Computed values

| Compound | Space group | Method | Remark | Result |
|---|---|---|---|---|
| ScAgCuAl | F-43m | DFT-HSE06 | - | volume 16.5 Å³/atom |
| TiClI3 | P63mc | MACE-MPA-0+D3(BJ) (machine-learned potential) | without LO-TO splitting | top optical phonon 451 cm-1 |